Simulation summary

With DFT (r2SCAN), we obtain for a Cs6MgGe8(100) slab in Pa-3 a surface energy of 0.22 J/m2.

With r²SCAN+rVV10, we obtain for a RbGaSe2(110) slab in C2/c a surface energy of 0.41 J/m2.

With r²SCAN+rVV10, we obtain for an AgCu9Be5Si5Te20(312) slab in I-4 (remark: may be polar) a surface energy of 0.61 J/m2.

With r²SCAN+rVV10, we obtain for the (100) surface of CaSnTe2 in I41/amd a surface energy of 0.35 J/m2.

Calculations on an Ag2GeTe3(11-1) slab in Cc with r²SCAN+rVV10 yield a surface energy of 0.41 J/m2.

Calculations on a TiOI2(210) slab in Cmc21 with DFT (r2SCAN) yield a surface energy of 0.01 J/m2.

With DFT (r2SCAN), we obtain for a Ba2ThO4(010) slab in Pbam a surface energy of 0.74 J/m2.

Calculations on a Pt3Rh6Se16(101) slab in P2/m with r²SCAN+rVV10 yield a surface energy of 0.56 J/m2.

Calculations on a Be2SnSiAs4(211) slab in I-4 with DFT (r2SCAN) (remark: may be polar) yield a surface energy of 0.99 J/m2.

Calculations on a L21 Co2CrGe(331) slab with DFT (r2SCAN) yield a surface energy of 2.38 J/m2.

Calculations on a BaMgSi(001) slab in P4/nmm with DFT (PBEsol) yield a surface energy of 0.31 J/m2.

With DFT (r2SCAN), we obtain for the (001) surface of Sc3Zr8WN12 in C2/m a surface energy of 1.42 J/m2.